DFT results

r²SCAN+D4 predicts that Sb2OSeS (space group C2/m) has a magnetic moment of 0.00 μB per atom.